FrCs4AgBi2 (space group No. 166), temperature: 300, doping: 20 by a constant relaxation time in r2SCAN with spin-orbit coupling -> CRTA Seebeck coefficient α at an n-type carrier density of 10²⁰ cm⁻³ and 300 K -26 uV/K, S (p-type, 10²⁰ cm⁻³, 300 K, constant τ) 232 uV/K
Rb2CuP3S9 (space group No. 1) by HSEsol -> average volume per atom 30.0 A^3/atom
SrCaMnTiO6 (space group No. 28) by r2SCAN+U -> maximum spin polarization of the current over all directions 0.0 %, maximum altermagnetic spin splitting 0.00 eV, average altermagnetic spin splitting 0.000 eV, E(lowest non-altermagnetic order) − E(lowest altermagnetic order) -0.2 meV per magnetic atom
thallium(I) oxide (space group No. 166) by r2SCAN+rVV10 -> formation energy -0.68 eV atom⁻¹ [lab value: formation enthalpy -0.618 eV/atom (298 K)]
Pd2MnGe (space group No. 194) by DFT-r2SCAN -> formation energy -0.39 eV atom⁻¹
LaAu2 (space group No. 191), non-spin-polarized by DFT-r2SCAN -> density 12.14 g cm⁻³, cohesive energy (E_coh) 4.48 eV atom⁻¹, DOS(EF) 0.72 per eV per atom
CaY2H6 (space group No. 139) by DFT-r2SCAN -> average volume per atom 12.1 A^3/atom
ScPt2Ga (space group P63/mmc) by DFT-r2SCAN -> density 12.29 g cm⁻³, decomposition energy ΔEd (compound minus competing phases) 7 meV atom⁻¹, cohesive energy (E_coh) 5.66 eV atom⁻¹, DOS(EF) 0.59 per eV per atom
Li2TcBr6 (space group C2/m) by r2SCAN+rVV10 -> density 4.24 g cm⁻³, decomposition energy ΔEd (compound minus competing phases) 25 meV atom⁻¹, cohesive energy (E_coh) 3.15 eV atom⁻¹
cobalt tetrafluoride (space group No. 217) by r2SCAN+U -> magnetic moment per atom 1.00 Bohr magnetons per atom
YPdBr6 (space group No. 2) by r2SCAN+rVV10 -> average volume per atom 28.4 A^3/atom
V5Cr2C5 (space group C2/m) by DFT-r2SCAN -> magnetic moment per atom 0.00 Bohr magnetons per atom
Mg5Si2Te (space group No. 129) by r2SCAN+rVV10 -> elastic shear modulus 29 GPa, tensile modulus 67 GPa
Li6PdSn (space group Fm-3m) by DFT-r2SCAN -> average volume per atom 16.5 A^3/atom
YNi5Si3 (space group No. 63) by DFT-r2SCAN -> density 6.43 g cm⁻³, decomposition energy ΔEd (compound minus competing phases) 26 meV atom⁻¹, cohesive energy (E_coh) 5.29 eV atom⁻¹, DOS(EF) 0.44 per eV per atom
potassium hexafluorocobaltate(III) (space group No. 225) by PBE+U -> formation energy -2.73 eV atom⁻¹
Ta2NiC2 (space group No. 139) by DFT-r2SCAN -> calculated bandgap energy 0.00 eV
La2CrO2Br4 (space group P-1) by r2SCAN+U -> formation energy -2.51 eV atom⁻¹
Cs5GdS4 (space group P-421c) by DFT-PBE -> density 3.11 g cm⁻³, decomposition energy ΔEd (compound minus competing phases) 82 meV atom⁻¹, cohesive energy (E_coh) 3.22 eV atom⁻¹
NaBiO2 (space group C2/c) by DFT-HSE06 -> calculated bandgap energy 1.88 eV
N3S4Cl (space group No. 42) by rev-vdW-DF2 -> density 2.08 g cm⁻³
KAcFe2O6 (space group Fm-3m) by r2SCAN+U -> maximum local magnetic moment 3.52 μB, magnetization 0.80 T, magnitude of the spin polarization at the Fermi level 63 %, energy by which FM order is favored over the best competing order 29 meV per magnetic atom
Rb3Tl2Gd3O8 (space group No. 160) by DFT-PBE -> density 7.17 g cm⁻³, decomposition energy ΔEd (compound minus competing phases) 37 meV atom⁻¹, cohesive energy (E_coh) 4.76 eV atom⁻¹
IrO(OH) (space group No. 31) by r2SCAN+U -> density 11.07 g cm⁻³, decomposition energy ΔEd (compound minus competing phases) 114 meV atom⁻¹
MgMn3Te4 (space group No. 51) by r2SCAN+rVV10 -> formation energy -0.66 eV atom⁻¹
NaPb2IO6 (space group Fm-3m) by DD-r2SCANH with spin-orbit coupling -> difference between the lowest direct and fundamental band gaps (E_dir − Eg) in DD-r2SCANH 0.00 eV
NiPdF4 (space group No. 65) by r2SCAN+U -> maximum local magnetic moment 1.72 μB, magnetization 0.00 T, energy by which FM order is favored over the best competing order -52 meV per magnetic atom
ScAlGe (space group Cmcm) by DFT-PBE -> calculated bandgap energy 0.00 eV
TlAgP2S6 (space group No. 163) by r2SCAN+rVV10 -> formation energy -0.29 eV atom⁻¹
Cs2CoMn2S4 (space group No. 122), element: Mn by PBEsol+U+V (U and V by linear response) -> band gap calculated with PBEsol+U+V 2.29 eV
TlInSi2Se6 (space group No. 1) by r2SCAN+rVV10 -> magnetic moment per atom 0.00 Bohr magnetons per atom
CsTi2F9 (space group Imma) by DFT-r2SCAN -> average volume per atom 17.4 A^3/atom